Computed values

r2SCAN+rVV10 predicts that Sr2GeReO6 in P-3m1 (remark: not the ground state; doubtful: it includes the strain energy of another functional's geometry) has an enthalpy of formation of -2.22 eV/atom.